Calculated properties

compound	space group	system	functional	d$_{min}$(C-B) [Å]	distance from C to the nearest ideal B lattice site [Å]
ZrB2	P6/mmm	interstitial C, most stable site, C next to 2 B	r2SCAN	1.39	0.91